Computed values

* AgCu<sub>4</sub> (I4/mmm), nickel-on-copper substitution (next to 12 Cu), 1-in-20 replacement: r²SCAN DOS within ~0.4 eV of E<sub>F</sub> 0.307 states/eV per atom
* Cu2FeGeSe4 (Fmm2): r²SCAN DOS within ~0.4 eV of E<sub>F</sub> 0.116 states/eV per atom, largest local magnetic moment (spin contribution) 3.354 μ_B
* Ba2AuIn4Ge3 (C222): rev-vdW-DF2 DOS within ~0.4 eV of E<sub>F</sub> 0.405 states/eV per atom
* NbW<sub>2</sub>SnS<sub>8</sub> (P3m1): HSE12s+SOC DOS within ~0.4 eV of E<sub>F</sub> 0.197 states/eV per atom
* Hf<sub>2</sub>FeSi<sub>2</sub> (C2/m), aluminum-on-silicon substitution (next to 1 Fe, 7 Hf and 1 Si), 1-in-12 replacement: r2SCAN+SOC DOS within ~0.4 eV of E<sub>F</sub> 0.491 states/eV per atom
* MgLa<sub>2</sub>YO (P4/mmm), neutral yttrium-on-lanthanum antisite defect, 30 atoms/cell: GAM DOS within ~0.4 eV of E<sub>F</sub> 1.167 states/eV per atom
* CaLaZn (I4mm): HSE06 DOS within ~0.4 eV of E<sub>F</sub> 0.808 states/eV per atom
* Ba<sub>2</sub>RhIr<sub>3</sub>Sn<sub>4</sub> (P-4m2), neutral rhodium-on-tin antisite defect (site 1 of 3), 30 atoms/cell: LDA DOS within ~0.4 eV of E<sub>F</sub> 0.677 states/eV per atom